Simulation summary

| Compound | Space group | Theory | Result |
|---|---|---|---|
| Na<sub>2</sub>ZnCoF<sub>6</sub> | P2<sub>1</sub>/c | r²SCAN+U | stiffness matrix element C<sub>46</sub> 0.7 GPa |
| C6H8N4O2 | P21/c | r²SCAN+rVV10 | N 2p PDOS per atom integrated over occupied states 4.0; DOS-weighted average of E − E<sub>VBM</sub> over occupied N 2p states -6.62 eV |